At the r2SCAN, static, by perturbation theory level, Ga19P7Se13 in Cm shows a powder average of the second-order non-linear coefficient d at zero frequency of 56.09 pm/V and a maximum co-polarised NLO coefficient d in the static limit of 117.97 pm/V.
According to DFT-r2SCAN, InSBr(001) surface in Pbca, No. 61 has an E<sub>surf</sub> of 0.0 J m⁻².
At the DFT-r2SCAN level, SnLaLi in F-43m, No. 216 shows a magnetization M of 0.0 μB/atom.
According to DFT-HSE06, Be2PdS3 in P-4m2 has a computed SOC-corrected band gap of 2.27 eV and an energy relative to competing phases of 9 meV atom⁻¹.
According to r2SCAN+rVV10, the (101) face of (C<sub>2</sub>H<sub>6</sub>)(CH<sub>4</sub>)(HCl)<sub>2</sub>(PCl<sub>2</sub>F) in P-1, No. 2 has an E<sub>surf</sub> of 0.1 J m⁻².
According to DFT-r2SCAN, PbSn2O6 in Pbcn has a calculated density of 8.01 g cm⁻³, an energy relative to competing phases of 22 meV atom⁻¹ and an E<sub>coh</sub> of 4.48 eV atom⁻¹.
At the r2SCAN, at 0 K, by one route level, RbGeF<sub>3</sub> in Pna2<sub>1</sub>, No. 33 shows a spontaneous electric polarisation (P<sub>s</sub>) of 28.5 μC cm⁻².
At the derived from AMSET without the carriers' screening of phonons (r2SCAN's bands fitted to HSE06's, with spin-orbit coupling), and from the phonons' Boltzmann equation (r2SCAN+rVV10) level, Al<sub>2</sub>GaSb<sub>3</sub> in Cc, No. 9 shows a ZT_max (p-type, T = 600 K, κ<sub>ph</sub> scaled from 300 K) of 0.11.
At the DFT-r2SCAN level, ZnHg<sub>2</sub>Te<sub>2</sub>Se in Imm2, No. 44 shows a calculated density of 7.19 g cm⁻³, an energy relative to competing phases of 71 meV atom⁻¹ and an E<sub>coh</sub> of 1.92 eV atom⁻¹.
At the DFT-r2SCAN level, PbPt<sub>2</sub>Ba<sub>2</sub>Ge in P2<sub>1</sub>, No. 4 shows a shear elastic modulus of 18 GPa and an elastic modulus (E) of 48 GPa.
At the HSE06 with independent particles level, BiLa<sub>2</sub>NaSeS in P-3m1, No. 164 (wavelength: 248) shows a linear absorption coefficient at a wavelength of 248 nm from HSE06 hybrid-functional bands of 74.37 per μm and a HSE06 high-frequency dielectric constant in the independent-particle approximation of 8.89.
At the DFT-r2SCAN level, AlAu<sub>2</sub>CoO<sub>4</sub> in R-3m, No. 166 shows a calculated density of 10.22 g cm⁻³, an energy relative to competing phases of 5 meV atom⁻¹ and an E<sub>coh</sub> of 4.80 eV atom⁻¹.